| Formula | Symmetry | Case | Theory | Remark | Result |
|---|---|---|---|---|---|
| H in place of O in the W(001)/Hf0.5Zr0.5O2 (orthorhombic)/W(001) heterostructure | - | 1.9 Å from the electrode's outer plane at interface 1, at a site bonded to 2 Hf + 1 W, 7.5×10¹³ per cm² | DFT-HSE06 | one site in one model; not checked against measurements | formation energy at the electrode's Fermi level (against H2 molecules and O2 molecules) 4.26 eV |
| the aqueous equilibrium [Ga(H2O)6]³⁺ + CHN4⁻ ⇌ [Ga(CHN4)(H2O)5]²⁺ + H2O | - | ligand, in any protonation state: tetrazolate | DLPNO-CCSD(T)/CBS//B3LYP-D4 plus ωB97M-V/SMD solvation with no outer waters | the same calculation in ωB97M-V/SMD missed its lab check; the method's mean absolute error on like measurements is 9.5 log units | log10 of the binding constant at 25 °C 9.9 |
| AlMe3 adsorbed on a free monolayer of h-BN | - | coverage 0.74 per nm², intact | r2SCAN+rVV10 | - | net Bader charge on the adsorbate 0.01 e; vacuum level shift on adsorption 0.44 eV |
| gas-phase dissociative ionization e⁻ + Hhfac → CF3CCHC(O)CF3 + OH⁺ + 2 e⁻ | - | parent molecule: hexafluoroacetylacetone (enol) | PBE0-D3(BJ)//ωB97X-D3(BJ) | - | thermochemical threshold energy at 0 K 18.13 eV |
| neutral P atom interacting with a neutral Ta atom in vacuum | - | lowest electronic state found, relative to the separate atoms | scalar-relativistic MP2 | not checked against measurements; lacks spin-orbit coupling, which matters here | interaction energy (1.8 Å apart) -2.395 eV; interaction energy (2 Å apart) -4.584 eV |
| wurtzite GaN doped with 25% Sb on the cation sites | - | stress-free, one quasi-random Ga36Sb12N48 cell | r2SCAN+rVV10 | - | effective coordination number of Ga 4.0; mean bond length of Ga 1.965 Å; effective coordination number of Sb 3.2; mean bond length of Sb 2.130 Å; effective coordination number of N 3.7; mean bond length of N 1.989 Å |
| amorphous Ga-Zn oxide (Ga:Zn = 1:1) | - | Ga atom (neighbours O at 1.84, 1.85, 1.86 and 1.89 Å; nearest metal Zn at 3.18 Å; 4.83 Å from the defect) at an O vacancy (charge +1; the missing O was bonded to 1 Ga and 3 Zn; nearest metals Ga at 1.8 Å, Zn at 2.1 Å, Zn at 2.7 Å, Ga at 2.8 Å and Zn at 3.1 Å) | DFT-r2SCAN | not checked against measurements; a learned potential made the glass; this method's Ga and In couplings were 30 to 70% too small in two measured radicals; the isotropic part lacks core polarization; this form is never the stable one in HSE06 | isotropic ⁶⁹Ga hyperfine coupling 89.5 MHz; principal ⁶⁹Ga hyperfine value (smallest in size) 85.5 MHz; principal ⁶⁹Ga hyperfine value (middle in size) 86.0 MHz; principal ⁶⁹Ga hyperfine value (largest in size) 96.9 MHz |
| AlN | - | As replacing N (AsN), in its lowest form at each charge | DFT-HSE06 | not checked against measurements | change in formation energy at a hydrostatic volume change of -1.5% (charge 0) 354 meV; change in formation energy at a hydrostatic volume change of +1.5% (charge 0) -346 meV; change in formation energy at -2% biaxial strain in the (001) plane (charge 0) 699 meV; change in formation energy at +2% biaxial strain in the (001) plane (charge 0) -688 meV; change in formation energy at -1% strain under uniaxial stress along [100] in the most favourable orientation (charge 0) 122 meV; change in formation energy at +1% strain under uniaxial stress along [100] in the most favourable orientation (charge 0) -125 meV |
| Zr2CS MAX phase | P63/mmc | r2SCAN structure | DFT-HSE06 | - | ballistic conductance per area (across the (0001) plane) 0.170 ×10¹⁵ S/m²; ballistic conductance per area (across the (10-10) plane) 0.284 ×10¹⁵ S/m²; ballistic conductance per area (across the (11-20) plane) 0.282 ×10¹⁵ S/m²; ballistic conductance per area (across the (10-11) plane) 0.281 ×10¹⁵ S/m² |
| [MoO2Cl(OH)2]²⁻ in aqueous solution | - | trigonal bipyramidal, doublet | ωB97M-V/SMD//B3LYP-D4 with 12 explicit outer waters | - | total intrinsic atomic orbital charge on the outer waters -0.50 e |
| amorphous InGaZnO4 | - | O vacancy holding one H (charge 0; as H on metal; the missing O was bonded to 1 Ga and 2 Zn; nearest metals Zn at 1.9 Å, Ga at 1.9 Å, Zn at 2.2 Å, Ga at 2.8 Å and Zn at 2.9 Å) | HSE06 on r2SCAN geometries | not checked against measurements; a learned potential made the glass; the structure isn't a minimum in HSE06; this form is never the stable one in HSE06 | standard deviation of the whole ESR pattern from In, Ga and H hyperfine splittings 38.4 mT; standard deviation of the whole ESR pattern from In, Ga and H hyperfine splittings (without the nucleus that adds most) 8.6 mT; participation ratio of the spin (as a share of a cell of about 170 atoms) 0.042 |
| gaseous WH6 | - | name: tungsten hexahydride | binary-encounter-Bethe (BEB) theory on Hartree-Fock orbitals with an ωB97M-V threshold | not checked against measurements; Hartree-Fock's electronic state may differ from DFT's | electron-impact ionization rate coefficient (Maxwellian electrons, kT = 2 eV) 2.1e-16 m³/s; electron-impact ionization rate coefficient (Maxwellian electrons, kT = 3 eV) 1.9e-15 m³/s; electron-impact ionization rate coefficient (Maxwellian electrons, kT = 5 eV) 1.3e-14 m³/s; electron-impact ionization rate coefficient (Maxwellian electrons, kT = 10 eV) 6.4e-14 m³/s |